Q: What does DFT-HSE06 give for a (010) slab of Ca2N2I (#15) (8.1-Å-thick slab)?
A: The calculated smallest direct gap is 1.630 eV.

Q: What does DFT-PBEsol give for the (11-20) surface of Pb2SnSeTe2 (P3m1) (11.1 Å film)?
A: The calculated smallest direct gap is 0.696 eV.

Q: What does WC give for the (010) surface of InAlPAs (Cm) (4.1 Å film)?
A: The calculated smallest direct gap is 2.081 eV.

Q: What does DFT-HSE06 give for a (010) slab of Sc5AlN6 (#65) (6.6-Å-thick slab)?
A: The calculated smallest direct gap is 1.616 eV.

Task: estimate the HISS+SOC result for AgCuAl2Se4 (#121).
Answer: calculated smallest direct gap 2.149 eV

Task: estimate the DFT-HSE06 result for the (001) surface of Pb2CdTe3 (Immm) (13.2 Å film).
Answer: calculated smallest direct gap 1.119 eV

Q: What does DFT-PBEsol give for Tl5BiTe4 (#12)?
A: The calculated smallest direct gap is 0.366 eV.

Task: estimate the DFT-HSE06 result for a (001) slab of germanium(II) telluride (#83) (9.9-Å-thick slab).
Answer: calculated smallest direct gap 1.259 eV